Simulation summary

Within TPSSh, γ-indium monoselenide (R3m) is found to have a computed widest band gap in the vicinity of the Fermi level of 1.097 eV and a computed HOMO-LUMO gap of 1.097 eV. Experiment gives InSe (R3m) a band gap of 1.32 eV (rhombohedral, indirect).